Compound & Symmetry & System & Functional & Remark & Result \\
\hline
gaseous PdCp2 & - & name: bis(cyclopentadienyl)palladium & binary-encounter-Bethe (BEB) theory on Hartree-Fock orbitals with an ωB97M-V threshold & not checked against measurements; a ground state's spin is unsure & total electron-impact ionization cross section at 8 eV 0.539 Å²; total electron-impact ionization cross section at 10 eV 1.71 Å²; total electron-impact ionization cross section at 12 eV 3.24 Å²; total electron-impact ionization cross section at 15 eV 5.62 Å²; total electron-impact ionization cross section at 20 eV 10.9 Å²; total electron-impact ionization cross section at 30 eV 18.9 Å² \\
Mo$_{3}$Si & Pm$\bar{3}$n & In replacing Si (InSi) & RPBE on r2SCAN geometries & not checked against measurements & solution energy (against bulk In and bulk Si) 2.26 eV \\
a Si dangling bond (backed by three N) near the interface of Si3N4 on the polar faces of GaN & - & 1.0 Å into the amorphous Si3N4 from interface 2, the N face, (000-1), of GaN against Si3N4, total charge 0, reaction: Si• + HF → Si-F + H & r2SCAN+rVV10 & one path at one site in one model; not checked against measurements & reaction energy from separated reactants to separated products -0.87 eV \\
TiO$_{2}$-terminated tetragonal SrTiO$_{3}$(001), initially bare, with 2.5 O per nm² each replaced by 2 Cl & - & in-plane supercell area: 1.21 nm2 & r2SCAN+rVV10 & from a provisional projection & mean ICOHP of the intact back bonds to O before the modification (surface Ti bonded to 1 Cl of the added atoms) -4.93 eV; mean ICOHP of the intact back bonds to O after the modification (surface Ti bonded to 1 Cl of the added atoms) -4.74 eV \\
niobium (110) surface, bare before adsorption, with 13.0 × 10¹⁴ O atoms/cm² adsorbed & - & in-plane supercell area: 0.92 nm2 & RPBE//r2SCAN+rVV10 & r2SCAN+rVV10 missed its lab check on level shifts & work function 4.46 eV; change in work function from the unmodified surface 0.08 eV \\
bare germanium (001) wafer surface, 2×1 reconstructed & - & reaction Si3H8(g) → SiH(SiH3)2* + H* (dissociative adsorption; SiH(SiH3)2 goes to the Sn atom and H to the Ge atom) at neighbouring atoms of two dimers in one row (bare Ge and bare Sn), 2.56 nm² simulation cell & HSE06-D3(BJ)//r2SCAN+rVV10 & r2SCAN+rVV10 missed its lab check on barriers; a state with two lone dangling bonds may have a lower, spin-polarized form & activation barrier (from the adsorbed state) 0.91 eV; transition-state energy (relative to the separated reactants) -0.15 eV; reverse barrier 1.57 eV; overall barrier (largest rise from any state to a later one) 0.91 eV \\
NiCl/NiSi$_{2}$(111) (Si-terminated, Si precoverage 15.6 nm⁻²) & - & periodic surface cell of 1.15 square nanometres & optB88-vdW//rev-vdW-DF2 & the same calculation in rev-vdW-DF2 missed its lab check on clean surfaces; an adsorbed state may be short-lived & formation energy (against Ni(s), HCl(g) and H2(g)) -0.99 eV; change in adsorption energy from the clean surface (positive if weaker) 0.37 eV \\
4H-SiC & - & vanadium replacing Si next to a H interstitial defect, 4H polytype, charge -1, spin 1/2, on the hexagonal site of Si, about Cs symmetry, nucleus: Si with 4 C at 1.84 to 1.89 Å, 3.13 Å from the atom with the most spin, mean of 2 alike & HSE06 hybrid DFT & a mean over unlike nuclei or directions; the isotropic part lacks core polarization & principal ²⁹Si hyperfine value (smallest in size) -17.3 MHz; principal ²⁹Si hyperfine value (middle in size) -17.9 MHz; principal ²⁹Si hyperfine value (largest in size) -21.5 MHz \\